r2SCAN+rVV10 run on Zn-doped monoclinic Hf0.5Zr0.5O2 (P21/c) with Zn on 3.12% of cation sites and charge-compensating vacancies on 1.56% of O sites, Zr16Hf15ZnO63 SQS supercell, one configuration, matched to the polar phase's (111) plane at +2% biaxial strain, own lowest-energy orientation finished: average Bader charge of Zn = 1.37 e, average Bader charge of Hf = 2.72 e, average Bader charge of Zr = 2.68 e, average Bader charge of O = -1.35 e